rhombohedral calcium cobalt oxide (CaCoO₂) (R3̄m, No. 166) by r2SCAN → average volume per atom 11.3 Å³/atom
monoclinic indium gallium hafnium oxide (In₂Ga₂Hf₅O₁₆) (C2/m, No. 12) by r2SCAN → average volume per atom 12.8 Å³/atom